Relaxed structures from a DFT study of these cases:
- C on O's site with added F near the interface of amorphous HfO2 on amorphous InGaZnO4
- C on O's site near the interface of amorphous HfO2 on amorphous InGaZnO4

They can include metastable forms and reference structures, such as a clean host or a free molecule. Learned potentials proposed many of the starting structures, and made any amorphous part.

A periodic cell (CFGa20Hf40In20O159Zn20, charge +3), relaxed in r2SCAN:
261
Lattice="11 0 0 0 11 0 0 0 26.3517" pbc="T T T"
O 7.871 1.041 0.057
O 6.047 8.418 0.13
In 1.776 9.356 0.267
O 5.23 0.113 0.438
O 4.463 5.668 0.42
O 3.431 8.225 0.741
Ga 0.879 4.458 0.753
O 10.345 5.616 0.82
In 9.447 2.215 0.878
Zn 5.248 2.047 1.035
O 0.274 7.967 1.25
Zn 6.992 7.551 1.627
O 7.628 9.756 1.563
In 1.872 1.121 1.816
O 7.178 5.451 1.753
In 4.87 9.576 1.776
In 9.709 9.578 1.901
O 0.768 10.331 1.888
O 1.865 5.562 1.997
Zn 7.292 0.591 2.051
O 0.947 3.038 2.121
O 3.653 2.204 2.183
Ga 9.027 5.528 2.157
In 3.784 6.501 2.182
O 6.72 2.421 2.336
O 8.764 7.43 2.387
O 9.303 0.841 2.61
O 9.252 3.698 2.645
O 3.232 10.557 2.648
Ga 0.746 6.906 2.692
Zn 2.784 3.814 2.833
O 5.346 7.774 2.832
Zn 6.252 4.172 2.932
O 5.802 10.911 3.327
O 4.48 4.681 3.355
O 2.055 7.9 3.543
Ga 1.772 9.813 3.566
Zn 4.21 1.013 3.677
O 10.463 5.97 3.684
Zn 8.192 2.429 3.882
In 0.034 3.881 3.874
O 10.314 9.231 3.971
O 1.274 0.677 4.123
In 10.221 0.299 4.556
In 9.076 7.542 4.573
O 1.884 4.325 4.702
Ga 6.819 10.408 4.725
In 5.826 7.327 4.828
O 7.345 8.72 4.909
O 6.764 3.257 5.037
O 7.455 6.012 4.964
O 3.952 6.471 5.05
O 10.113 2.468 5.075
O 8.162 0.637 5.188
O 2.674 9.722 5.262
O 3.777 1.977 5.375
In 3.883 4.321 5.432
Ga 2.909 7.915 5.478
In 2.109 0.579 6.144
Zn 5.569 2.011 6.057
O 5.851 0.022 6.184
Ga 7.123 4.668 6.176
O 0.102 10.573 6.422
Zn 1.578 5.395 6.523
O 1.637 7.289 6.615
O 9.726 7.397 6.583
O 4.708 8.35 6.567
Zn 0.251 8.641 6.646
Ga 10.535 2.794 6.833
O 10.887 4.574 6.887
O 5.431 4.877 6.952
Ga 7.772 0.747 7.058
O 2.944 4.257 7.425
Ga 4.827 10.006 7.36
Ga 9.704 5.853 7.534
O 0.974 1.813 7.567
O 8.284 4.674 7.598
O 6.572 2.019 7.747
O 9.227 1.9 7.765
Zn 5.153 6.929 7.751
O 8.575 10.275 7.779
O 3.149 10.672 7.897
In 10.448 0.068 8.386
Zn 2.125 2.956 8.606
O 6.872 7.217 8.629
Ga 4.592 4.275 8.652
O 0.722 9.196 8.658
O 5.883 10.258 8.805
In 7.959 3.117 9.078
O 4.184 6.041 9.136
In 7.633 9.053 9.116
O 10.425 6.149 9.23
Zn 5.54 1.164 9.326
O 3.998 2.591 9.29
Ga 2.45 9.587 9.25
O 6.222 4.225 9.791
Ga 0.011 7.843 9.755
O 3.888 8.686 9.955
O 9.883 0.558 10.284
O 9.426 8.566 10.258
In 6.545 6.177 10.366
O 7.072 1.766 10.49
O 1.475 2.905 10.548
O 9.419 3.514 10.605
Ga 3.394 6.902 10.576
O 1.599 7.675 10.734
Ga 9.85 5.28 10.825
O 1.912 10.684 10.778
O 4.71 0.456 10.986
Zn 10.803 2.026 10.956
In 3.173 1.706 11.145
O 6.954 9.442 11.123
Ga 5.068 9.673 11.146
In 8.114 0.314 11.535
O 3.139 5.221 11.538
O 8.32 6.129 11.454
O 5.074 6.903 11.653
Zn 6.624 3.047 11.85
O 0.282 5.354 11.917
C 1.827 10.291 12.028
Ga 1.727 4.147 12.066
In 8.789 8.218 12.278
Ga 1.349 8.357 12.556
Ga 4.493 5.498 12.742
O 4.354 9.251 12.81
O 9.199 10.169 12.795
O 2.16 0.151 12.87
O 2.99 2.816 12.857
O 0.077 1.619 13.046
O 5.987 4.413 12.991
O 7.952 2.021 13.051
O 10.691 7.738 13.125
F 6.551 10.916 13.413
In 9.73 3.088 13.469
O 2.151 6.987 13.508
Zn 7.512 5.715 13.561
O 7.407 7.603 13.653
Zn 5.778 8.395 13.736
O 0.981 3.98 13.855
O 9.344 5.022 13.894
Zn 10.345 10.822 14.022
Hf 0.332 5.959 14.087
Hf 1.852 1.957 14.383
Zn 3.697 10.144 14.378
O 4.373 5.938 14.537
Hf 7.297 1.091 14.848
O 2.02 9.094 14.982
O 3.307 0.769 15.246
O 0.576 0.208 15.387
O 5.944 2.522 15.379
Hf 3.052 7.401 15.364
O 8.916 0.256 15.545
O 9.005 2.807 15.53
Hf 5.279 4.41 15.546
O 7.106 5.264 15.529
O 4.773 8.636 15.482
O 1.711 5.88 15.794
O 10.239 6.296 15.83
O 3.456 3.3 15.915
O 5.942 0.03 15.997
O 0.866 2.534 16.032
Hf 8.972 4.768 16.147
Hf 10.209 1.438 16.626
Hf 4.605 1.556 16.63
Hf 1.127 9.751 16.777
O 7.512 7.934 17.002
Hf 6.013 9.269 17.114
O 10.723 8.335 17.249
O 2.344 7.95 17.267
O 10.836 4.387 17.428
Hf 0.596 6.493 17.435
Hf 1.904 3.529 17.476
O 5.376 4.593 17.497
O 10.458 10.783 17.816
O 8.241 4.863 17.96
O 5.075 7.638 18.022
O 2.336 10.556 18.107
O 5.934 1.694 18.159
O 9.29 2.075 18.307
O 3.481 2.377 18.282
Hf 6.677 6.262 18.264
Hf 8.966 8.77 18.253
O 7.585 10.239 18.392
O 2.061 5.306 18.553
O 4.952 10.155 18.647
O 1.012 2.268 18.769
Hf 3.472 8.656 19.061
Hf 9.922 3.865 19.248
Hf 5.253 3.394 19.28
O 10.562 6.174 19.29
O 8.101 7.293 19.367
Hf 9.759 0.534 19.677
Hf 2.538 0.986 19.703
O 1.59 7.938 19.744
Hf 6.277 0.401 19.808
O 5.799 5.466 19.845
O 9.963 9.256 19.965
O 6.818 2.654 20.312
O 4.535 1.407 20.424
Hf 1.377 5.918 20.406
O 8.64 4.779 20.48
O 0.561 0.318 20.615
O 2.906 10.07 20.597
O 4.204 7.743 20.704
O 8.122 0.198 20.814
O 9.732 2.305 20.775
O 4.098 3.955 20.823
O 0.402 4.197 20.772
Hf 9.256 6.63 20.982
Hf 0.755 9.267 21.128
O 2.27 2.121 21.432
O 5.995 10.02 21.506
Hf 4.664 5.839 21.65
O 0.13 7.107 21.77
Hf 0.39 2.39 21.922
Hf 7.607 3.676 21.853
O 8.015 7.877 21.941
O 2.535 6.034 22.02
Hf 4.128 2.437 22.349
O 6.515 5.307 22.326
Hf 4.16 9.31 22.28
Hf 7.914 9.844 22.39
O 2.079 8.777 22.639
O 10.137 9.647 22.588
O 3.998 0.306 22.86
O 6.172 2.529 22.937
O 8.932 5.555 22.862
O 5.073 7.474 23.123
O 4.154 4.38 23.228
O 8.746 2.933 23.371
O 0.589 0.916 23.475
Hf 1.535 7.038 23.493
O 0.42 3.505 23.595
Hf 7.285 6.784 23.61
O 8.532 0.151 24.009
O 7.26 8.825 24.123
O 3.284 2.227 24.346
Hf 10.407 10.497 24.415
O 6.136 0.341 24.535
Hf 9.692 4.485 24.471
Hf 7.293 2.041 24.61
O 0.101 6.093 24.618
O 3.959 9.327 24.559
O 2.945 6.383 24.746
Hf 4.142 0.309 24.878
O 5.935 5.907 24.898
O 0.636 8.684 24.949
Hf 1.199 2.132 25.029
Hf 3.983 4.347 25.185
O 8.552 6.421 25.249
Hf 4.587 7.449 25.306
O 8.231 3.645 25.733
O 5.575 3.087 25.757
Hf 7.261 10.053 25.791
Hf 10.204 7.343 25.924
O 10.812 0.861 25.972
O 10.763 3.362 26.014
O 9.321 9.296 25.955
O 2.382 0.432 26.103
O 2.248 3.759 26.064
Zn 6.75 4.831 26.312

A periodic cell (CFGa20Hf40In20O159Zn20, charge +2, net moment 1 μB), relaxed in r2SCAN:
261
Lattice="11 0 0 0 11 0 0 0 26.3517" pbc="T T T"
O 7.915 1.051 0.073
O 6.062 8.37 0.117
In 1.752 9.281 0.237
O 5.245 0.065 0.433
O 4.402 5.648 0.439
Ga 0.837 4.338 0.678
O 3.449 8.218 0.682
O 10.303 5.529 0.779
In 9.605 2.083 0.924
Zn 5.279 2 1.008
O 0.22 7.883 1.175
O 7.63 9.752 1.539
Zn 6.971 7.463 1.598
O 7.15 5.383 1.749
In 1.893 1.026 1.833
In 4.897 9.551 1.791
O 0.735 2.813 1.925
In 9.7 9.492 1.901
O 0.785 10.225 1.861
O 1.799 5.371 1.96
Zn 7.325 0.585 2.088
O 3.65 2.175 2.125
Ga 9 5.473 2.152
In 3.667 6.535 2.18
O 6.612 2.363 2.435
O 8.736 7.386 2.38
O 9.33 0.748 2.614
O 9.21 3.626 2.597
Ga 0.698 6.789 2.588
O 3.261 10.508 2.69
Zn 2.907 3.769 2.829
O 5.337 7.729 2.786
Zn 6.197 4.151 2.999
O 2.085 7.768 3.26
O 5.84 10.847 3.378
O 4.475 4.814 3.463
Ga 1.782 9.636 3.512
Zn 4.294 1.022 3.64
O 10.433 5.9 3.636
In 0.076 3.811 3.722
Zn 8.209 2.469 3.933
O 10.331 9.193 3.949
O 1.263 0.628 4.03
In 10.245 0.292 4.547
O 1.936 3.999 4.518
In 9.11 7.531 4.597
In 5.823 7.308 4.748
Ga 6.863 10.42 4.804
O 7.48 6.036 4.935
O 7.346 8.71 4.928
O 10.125 2.622 5.1
O 6.791 3.299 5.054
O 8.21 0.688 5.176
O 3.902 6.628 5.179
O 2.522 9.592 5.24
O 3.81 1.93 5.326
In 3.643 4.549 5.535
In 2.139 0.626 5.978
Ga 3.071 8.033 5.981
Zn 5.518 2.128 6.09
Ga 7.171 4.705 6.174
O 5.971 0.104 6.288
O 0.125 10.582 6.385
O 9.819 7.463 6.595
O 4.838 8.464 6.687
Ga 10.636 3.097 6.82
Zn 0.31 8.692 6.844
Ga 7.792 0.954 7.042
O 5.503 5.024 6.967
O 1.799 7.477 7.129
O 1.029 1.939 7.33
O 0.018 4.793 7.413
Ga 4.896 10.144 7.45
O 9.252 2.131 7.641
O 3.06 4.333 7.565
O 8.347 4.785 7.583
O 6.563 2.2 7.748
Zn 5.569 6.965 7.656
O 3.177 10.743 7.668
Ga 9.664 6.077 7.759
Zn 1.704 5.71 7.886
O 8.524 10.491 7.868
In 10.488 0.327 8.221
Zn 2.266 2.694 8.597
O 7.218 7.279 8.6
Ga 4.704 4.47 8.721
O 0.579 9.446 8.86
O 5.789 10.376 9.023
In 8.061 3.267 9.083
O 4.531 6.347 9.204
In 7.59 9.21 9.177
Ga 2.309 10.154 9.235
Zn 5.573 1.365 9.423
O 4.123 2.793 9.383
O 10.094 6.629 9.538
O 1.98 6.016 9.82
O 6.315 4.458 9.912
O 1.987 0.777 9.952
O 9.94 1.02 10.02
O 3.548 8.997 9.981
Ga 10.807 8.328 10.165
O 1.28 3.168 10.312
O 7.198 1.847 10.395
In 6.365 6.541 10.445
Ga 3.224 7.222 10.389
O 9.203 9.204 10.633
Zn 0.449 1.536 11
O 9.007 3.823 10.961
Ga 9.59 5.548 11.041
O 6.426 8.695 11.011
O 4.765 0.697 11.139
Ga 1.551 4.781 11.079
Ga 4.913 9.877 11.053
In 3.246 2.086 11.272
O 1.215 8.106 11.307
In 8.52 0.631 11.428
Zn 6.803 3.317 11.695
O 8.123 6.452 11.688
O 4.48 6.779 11.817
O 3.085 4.188 11.952
O 0.129 5.405 12.072
O 1.655 10.439 12.438
In 8.28 8.499 12.472
O 10.289 1.091 12.668
C 1.733 0.565 12.799
Ga 4.32 5.208 12.763
O 4.29 9.461 12.771
O 7.617 10.479 12.927
O 7.706 2.13 13.068
O 5.978 4.444 13.059
Ga 1.019 8.378 13.113
In 9.624 2.977 13.25
Zn 5.372 8.053 13.356
O 10.231 8.778 13.377
F 3.663 2.086 13.456
Zn 7.492 5.765 13.637
O 1.782 6.699 13.656
O 0.797 3.354 13.918
O 9.328 4.924 13.89
O 7.076 7.622 13.904
Zn 10.151 10.576 14
Hf 0.425 5.303 14.204
Zn 3.648 10 14.427
Hf 7.176 0.735 14.481
O 4.191 5.636 14.589
Hf 2.011 1.829 14.773
O 1.859 8.878 14.803
O 0.495 0.151 15.308
O 5.95 2.253 15.316
O 4.542 8.343 15.34
O 8.795 0.179 15.392
Hf 2.91 7.093 15.366
O 9.207 2.792 15.462
Hf 5.349 4.172 15.46
O 7.093 5.159 15.568
O 3.141 0.317 15.669
O 5.845 10.721 15.702
O 10.346 6.12 15.783
O 3.435 2.988 15.887
O 1.776 5.432 15.958
Hf 8.99 4.647 16.138
O 0.923 2.272 16.387
Hf 10.114 1.31 16.536
Hf 4.694 1.304 16.643
Hf 1.083 9.698 16.749
Hf 5.818 8.946 16.841
O 7.466 7.898 16.996
O 2.248 7.83 17.17
O 10.682 8.232 17.219
O 5.355 4.34 17.43
O 10.848 4.306 17.472
Hf 0.566 6.38 17.483
Hf 1.963 3.473 17.61
O 10.483 10.679 17.756
O 8.227 4.736 17.944
O 4.966 7.396 17.878
O 5.981 1.5 18.127
Hf 6.658 6.094 18.222
O 2.255 10.362 18.187
O 9.354 1.98 18.269
O 3.512 2.195 18.269
Hf 8.946 8.685 18.258
O 5.033 9.967 18.439
O 2.071 5.272 18.642
O 7.879 10.346 18.556
O 1.111 2.365 19.042
Hf 3.444 8.544 19.04
Hf 5.258 3.22 19.258
Hf 9.943 3.756 19.26
O 10.538 6.112 19.282
O 8.038 7.181 19.327
Hf 9.659 0.408 19.636
Hf 2.544 0.892 19.72
O 1.577 7.857 19.724
Hf 6.326 0.247 19.817
O 5.78 5.31 19.779
O 9.946 9.093 19.971
O 6.847 2.518 20.267
O 4.57 1.282 20.395
O 8.622 4.691 20.442
Hf 1.345 5.855 20.459
O 0.526 0.192 20.556
O 4.209 7.615 20.639
O 2.99 9.966 20.572
O 9.72 2.196 20.729
O 4.109 3.818 20.805
O 0.34 4.166 20.845
O 8.111 0.168 20.937
Hf 9.224 6.55 20.959
Hf 0.721 9.181 21.11
O 5.998 9.878 21.433
O 2.299 1.954 21.483
Hf 4.653 5.721 21.622
Hf 7.617 3.565 21.814
O 0.105 7.045 21.769
Hf 0.396 2.286 21.864
O 7.993 7.792 21.927
O 2.539 5.963 22.03
O 6.503 5.205 22.282
Hf 4.169 9.216 22.257
Hf 4.153 2.333 22.354
Hf 7.918 9.751 22.419
O 2.076 8.708 22.6
O 10.105 9.555 22.576
O 4.061 0.207 22.842
O 8.905 5.474 22.814
O 6.194 2.455 22.918
O 5.074 7.37 23.076
O 4.148 4.293 23.217
O 8.788 2.811 23.296
O 0.579 0.817 23.433
O 0.452 3.4 23.533
Hf 1.532 6.986 23.502
Hf 7.237 6.699 23.58
O 8.533 0.064 24.039
O 7.215 8.755 24.116
O 3.3 2.115 24.323
Hf 9.694 4.393 24.39
Hf 10.413 10.412 24.404
O 6.151 0.301 24.549
O 3.974 9.243 24.507
Hf 7.335 1.989 24.598
O 0.087 6.009 24.576
O 2.941 6.338 24.734
Hf 4.155 0.221 24.872
O 5.891 5.83 24.897
O 0.63 8.6 24.902
Hf 1.215 2.042 24.974
Hf 3.987 4.311 25.184
O 8.511 6.382 25.197
Hf 4.587 7.401 25.317
O 8.182 3.656 25.581
O 5.564 3.052 25.752
Hf 7.278 10.015 25.796
O 10.853 0.752 25.94
O 10.721 3.27 25.901
Hf 10.167 7.258 25.871
O 9.316 9.224 25.929
O 2.228 3.691 25.989
O 2.405 0.339 26.086
Zn 6.751 4.771 26.307

A periodic cell (CFGa20Hf40In20O159Zn20, net moment 1 μB), relaxed in r2SCAN:
261
Lattice="11 0 0 0 11 0 0 0 26.3517" pbc="T T T"
O 7.868 1.02 0.042
O 6.058 8.382 0.064
In 1.727 9.306 0.231
O 5.18 0.072 0.447
O 4.365 5.711 0.446
Ga 0.856 4.357 0.728
O 3.442 8.266 0.684
In 9.492 2.171 0.903
O 10.338 5.583 0.858
Zn 5.251 2.009 1.002
O 0.227 7.952 1.111
O 7.605 9.761 1.517
Zn 7.012 7.529 1.568
O 7.189 5.44 1.697
In 4.846 9.572 1.821
O 0.748 10.295 1.825
In 1.88 1.052 1.898
In 9.693 9.578 1.856
O 0.803 2.884 2.008
O 1.839 5.411 1.962
Zn 7.284 0.581 2.07
O 3.67 2.152 2.163
In 3.655 6.602 2.246
O 6.674 2.416 2.327
Ga 8.998 5.527 2.253
O 8.814 7.476 2.284
Ga 0.672 6.802 2.489
O 9.288 0.804 2.589
O 9.236 3.664 2.646
O 5.401 7.758 2.746
O 3.208 10.464 2.805
Zn 2.913 3.762 2.851
Zn 6.213 4.192 2.889
O 1.995 7.854 3.157
O 4.51 4.842 3.39
O 5.849 10.864 3.376
O 10.473 5.955 3.636
Ga 1.617 9.65 3.557
Zn 4.244 0.954 3.691
In 0.111 3.871 3.809
Zn 8.154 2.483 3.87
O 10.376 9.299 3.919
O 1.229 0.658 4.045
O 7.745 6.008 4.526
In 10.201 0.401 4.56
O 2.009 4.048 4.563
In 9.184 7.626 4.551
In 5.88 7.223 4.704
O 3.759 6.831 4.837
Ga 6.859 10.425 4.822
O 6.754 3.326 5.006
O 7.353 8.706 4.975
O 8.167 0.761 5.164
O 10.177 2.635 5.17
O 3.751 1.791 5.343
O 2.141 9.503 5.398
In 3.74 4.799 5.451
Ga 7.305 4.835 5.89
In 2.043 0.687 6.035
Ga 3.046 8.025 5.989
Zn 5.416 2.235 6.071
O 5.97 0.171 6.271
O 5.692 5.668 6.272
O 0.012 10.746 6.424
O 9.918 7.555 6.55
O 4.773 8.534 6.63
Zn 0.454 8.808 6.713
Ga 10.652 3.074 6.908
Ga 7.736 1.073 7.035
O 0.096 4.811 7.249
O 1.873 7.421 7.248
O 8.349 4.868 7.41
Ga 4.854 10.212 7.372
O 1.035 1.956 7.525
O 3.391 4.473 7.473
Ga 9.754 6.079 7.607
Zn 5.646 7.065 7.622
O 6.461 2.304 7.719
O 3.167 10.858 7.717
O 9.211 2.213 7.769
Zn 1.787 5.58 7.842
O 8.497 10.622 7.858
In 10.429 0.387 8.334
O 7.289 7.283 8.587
O 0.621 9.504 8.762
O 5.833 10.39 8.913
Zn 2.159 2.413 9.032
In 7.885 3.483 8.999
Ga 4.28 4.626 9.147
In 7.699 9.207 9.065
O 4.623 6.576 9.19
Ga 2.301 10.203 9.253
Zn 5.425 1.579 9.418
O 10.22 6.446 9.403
O 3.931 2.856 9.677
O 2.479 5.539 9.796
O 6.141 4.562 9.939
Ga 10.86 8.182 9.859
O 3.562 9.062 9.991
O 2.023 0.707 10.219
O 10.033 0.78 10.291
O 7.108 2.01 10.308
Ga 3.209 7.237 10.322
O 0.91 3.209 10.361
O 9.307 8.975 10.431
In 6.405 6.634 10.456
Ga 5.093 9.925 10.627
O 1.376 7.759 10.839
O 8.891 3.851 10.973
Ga 9.65 5.516 11.002
O 6.522 8.809 10.992
O 4.926 0.631 11.118
Zn 0.516 1.511 11.229
Ga 1.61 4.641 11.184
In 8.313 0.734 11.341
O 8.181 6.457 11.61
Zn 6.801 3.453 11.705
In 3.373 1.803 11.918
O 4.487 6.991 11.857
O 0.196 5.534 12.041
O 3.068 4.311 12.224
In 8.432 8.482 12.358
Ga 1.165 8.135 12.655
Ga 4.319 5.412 12.828
C 2.312 9.698 12.874
O 7.688 2.054 12.997
O 3.598 9.679 12.955
O 8.43 10.515 13.003
O 10.76 1.345 13.056
O 5.977 4.551 13.091
O 10.444 8.513 13.134
O 1.681 10.772 13.103
In 9.553 3.028 13.265
Zn 5.33 8.249 13.412
F 5.912 10.364 13.4
Zn 7.501 5.873 13.68
O 1.895 6.797 13.72
O 7.096 7.727 13.736
Zn 10.309 10.397 13.691
O 9.314 4.977 13.873
O 0.784 3.522 14.001
Hf 0.441 5.428 14.202
Hf 1.459 1.565 14.428
Hf 7.038 0.657 14.456
O 4.294 5.805 14.658
Zn 3.843 10.094 14.929
O 5.908 2.291 15.192
O 2.032 8.964 15.215
O 0.214 10.945 15.343
O 3.038 0.71 15.433
O 9.133 2.775 15.437
Hf 5.349 4.246 15.44
O 4.695 8.391 15.37
Hf 2.971 7.188 15.502
O 8.45 0.154 15.642
O 7.126 5.24 15.614
O 10.331 6.126 15.802
O 5.638 10.815 15.905
O 3.55 3.277 15.974
O 1.769 5.494 15.958
Hf 8.996 4.637 16.128
O 0.812 2.138 16.242
Hf 9.903 1.212 16.521
Hf 4.566 1.514 16.587
Hf 0.977 9.615 16.818
O 7.48 7.787 16.984
Hf 5.955 9.095 17.09
O 10.644 8.149 17.288
Hf 1.875 3.417 17.431
O 10.838 4.251 17.422
O 5.481 4.372 17.45
O 2.257 7.714 17.368
Hf 0.565 6.321 17.499
O 10.253 10.599 17.809
O 5.013 7.484 17.944
O 8.29 4.72 17.964
O 5.877 1.545 18.121
Hf 6.677 6.07 18.167
O 2.171 10.393 18.171
O 9.283 1.952 18.296
O 3.422 2.24 18.261
Hf 8.896 8.649 18.261
O 7.433 10.056 18.363
O 2.031 5.146 18.643
O 4.861 9.997 18.617
O 1.009 2.3 18.954
Hf 3.41 8.527 19.076
Hf 9.954 3.723 19.246
Hf 5.213 3.273 19.256
O 10.545 6.026 19.308
O 8.066 7.133 19.34
Hf 9.728 0.424 19.678
Hf 2.483 0.909 19.697
Hf 6.201 0.256 19.764
O 5.76 5.339 19.78
O 1.541 7.817 19.794
O 9.902 9.122 19.976
O 6.78 2.546 20.273
O 4.495 1.304 20.399
O 8.641 4.648 20.471
Hf 1.349 5.791 20.455
O 0.525 0.201 20.605
O 2.882 9.96 20.604
O 8.063 0.086 20.747
O 4.178 7.62 20.685
O 9.699 2.18 20.772
O 4.071 3.854 20.821
O 0.338 4.121 20.873
Hf 9.217 6.513 20.973
Hf 0.714 9.158 21.128
O 2.256 1.993 21.463
O 5.955 9.912 21.473
Hf 4.633 5.736 21.628
Hf 7.567 3.574 21.809
O 0.08 7.018 21.788
Hf 0.37 2.283 21.909
O 7.967 7.781 21.908
O 2.516 5.956 22.046
O 6.483 5.218 22.29
Hf 4.125 9.229 22.278
Hf 4.106 2.348 22.357
Hf 7.889 9.746 22.356
O 2.043 8.697 22.633
O 10.079 9.579 22.56
O 4.001 0.218 22.846
O 8.88 5.49 22.847
O 6.149 2.443 22.914
O 5.064 7.39 23.104
O 4.131 4.3 23.237
O 8.73 2.842 23.311
O 0.58 0.821 23.462
Hf 1.488 6.975 23.507
O 0.405 3.406 23.575
Hf 7.21 6.718 23.587
O 8.486 0.097 23.966
O 7.237 8.77 24.078
O 3.261 2.12 24.321
Hf 9.676 4.389 24.407
Hf 10.362 10.431 24.393
O 3.924 9.256 24.516
O 6.098 0.3 24.553
Hf 7.287 1.98 24.594
O 0.041 6.018 24.603
O 2.907 6.343 24.734
Hf 4.105 0.234 24.878
O 5.861 5.822 24.895
O 0.58 8.618 24.889
Hf 1.188 2.048 25.025
Hf 3.984 4.339 25.207
O 8.462 6.348 25.235
Hf 4.551 7.405 25.344
O 5.559 3.064 25.743
O 8.215 3.591 25.655
Hf 7.239 10.013 25.772
O 10.766 0.793 25.924
Hf 10.121 7.272 25.89
O 9.272 9.246 25.896
O 10.729 3.314 25.958
O 2.235 3.691 26.015
O 2.359 0.38 26.102
Zn 6.816 4.818 26.269
